HSE06 gives a Si dangling bond (backed by two Ge and one Si) with added S near the interface of HfO2/SiO2 on Si0.75Ge0.25(001) strained to Si (0.6 Å deep in Si0.75Ge0.25 from interface 4, the bottom (001) face of Si0.75Ge0.25 in contact with SiO2) (remark: one site in one model; the site was built around H, so may be tight; a lower structure may be missing; the passivant also bonds to other atoms; not checked against measurements) a passivation reaction energy (negative if exothermic) exchanging atoms with orthorhombic S8 (Fermi level at mid-gap of Si0.75Ge0.25) of -0.90 eV and a passivation reaction energy (negative if exothermic) from H2S, releasing H2 (Fermi level at mid-gap of Si0.75Ge0.25) of -0.47 eV.
r2SCAN predicts that oxygen-vacancy–sulfur complex near the amorphous SiO2/amorphous InGaZnO4 interface (model no. 2) (in the amorphous InGaZnO4, 1.2 Å away from interface 1) (remark: one site in one model; the defect moves or rebonds away from this site; a nearby site is lower; a lower structure may be missing; includes a wider rearrangement of the stack; not checked against measurements) has a passivation reaction energy (negative if exothermic) exchanging atoms with orthorhombic S8 (Fermi level at mid-gap of amorphous InGaZnO4) of -0.64 eV and a reaction energy of defect + H2S → passivated defect + H2 (negative if exothermic), Fermi level at mid-gap of amorphous InGaZnO4 of -0.36 eV.
HSE06 gives a regular Si-Si bond site with sulfur added near the interface between SiO2 and a (001)-oriented Si substrate (model 3) (z = 1.6 Å into Si, with z = 0 at interface 1) (remark: one site in one model; not checked against measurements) a passivation reaction energy (negative if exothermic) exchanging atoms with orthorhombic S8 (Fermi level at mid-gap of Si) of -0.60 eV and a passivation reaction energy (negative if exothermic) from H2S, releasing H2 (Fermi level at mid-gap of Si) of -0.18 eV.
r2SCAN gives S-decorated O vacancy near the interface of amorphous HfO2 on amorphous InGa3Zn2O8 (in the amorphous InGa3Zn2O8, 0.7 Å away from interface 1) (remark: one site in one model; a nearby site is lower; a lower state of another sort isn't counted; a lower structure may be missing; includes a wider rearrangement of the stack; not checked against measurements) a passivation reaction energy (negative if exothermic) exchanging atoms with orthorhombic S8 (Fermi level at mid-gap of amorphous InGa3Zn2O8) of -1.18 eV and a reaction energy of defect + H2S → passivated defect + H2 (negative if exothermic), Fermi level at mid-gap of amorphous InGa3Zn2O8 of -0.90 eV.
HSE06 gives S-decorated O vacancy near the interface of amorphous Al2O3 on amorphous InGaZnO4 (in the amorphous Al2O3, 0.4 Å away from interface 2) (remark: one site in one model; includes a wider rearrangement of the stack; an unsure charge correction; a lower structure may be missing; not checked against measurements) a passivation reaction energy (negative if exothermic) exchanging atoms with orthorhombic S8 (Fermi level at mid-gap of amorphous InGaZnO4) of 0.21 eV and a reaction energy of defect + H2S → passivated defect + H2 (negative if exothermic), Fermi level at mid-gap of amorphous InGaZnO4 of 0.64 eV.